Formula, Space group, Case, Functional, Remark, Result
tetragonal ordered Cd0.5Hg0.5SnS2, I-42m, -, MACE-MPA-0 (machine-learned potential), -, V/N 30.1 Å³/atom
Ge3SeTe2, P3m1, -, BLYP, doubtful: it relaxed to a cell whose proportions differ from the given one's by over 8%, theoretical bandgap energy 0.72 eV
monoclinic V7Mo2, C2/m, (100)-plane biaxial strain: +0.75%, r²SCAN, -, a 9.459 angstrom; b lattice parameter 3.051 angstrom; length of lattice vector c 9.140 angstrom; crystallographic density D_x 7.275 g/cm^3; mean NN distance 2.596 angstrom; minimum first-shell coordination distance d_min of Mo 2.582 angstrom
trigonal Ga3Al5N7P, P3m1, -, PET-OMAD-S (machine-learned potential), -, bulk elastic modulus 166 GPa